RPBE//rev-vdW-DF2 gives adsorbed MoO2Br2 on Mo(321) with preadsorbed Br at 6.3 atoms/nm² (1.11 nm² of surface per periodic cell) (remark: the same calculation in rev-vdW-DF2 missed its lab check on clean surfaces; the layer rearranges into a higher form than its reference, and a lower one may exist; an adsorbed state may be short-lived; it may split as it lands) a weakening of adsorption relative to the clean surface (positive if weaker) of 3.58 eV.
r2SCAN+rVV10//rev-vdW-DF2 gives CH3OH adsorbed on Rh(111) precovered with 1.9 (EtCp) per nm² (1.57 nm² cell) (remark: the same calculation in rev-vdW-DF2 missed its lab check on clean surfaces; the slab's lower magnetic state isn't used; the clean surface's cell may differ in width; it binds differently on the clean surface) a weakening of adsorption relative to the clean surface (positive if weaker) of 0.15 eV.
RPBE//rev-vdW-DF2 predicts that SiH2I2 on Co/Si-terminated CoSi(100) at an EtCp precoverage of 1.9 per nm² (1.56 nm² of surface per periodic cell) (remark: the same calculation in rev-vdW-DF2 missed its lab check on clean surfaces; it may split as it lands; an adsorbate has partly split; an adsorbed state may be short-lived; the clean surface's cell may differ in width) has a weakening of adsorption relative to the clean surface (positive if weaker) of 0.29 eV.
rev-vdW-DF2 gives SiH3N(CH3)2 adsorbed on a silicon-terminated C54 TiSi2(111) surface already carrying 4.4 CH3CH(CH3)O per square nanometer (1.36 nm² of surface per periodic cell) (remark: this method missed its lab check on clean surfaces; the surface itself rearranges; the layer rearranges into a lower form than its reference; an adsorbed state may be short-lived; it may split as it lands; the search may have missed a lower arrangement of the layer; it binds differently on the clean surface) a weakening of adsorption relative to the clean surface (positive if weaker) of 0.70 eV.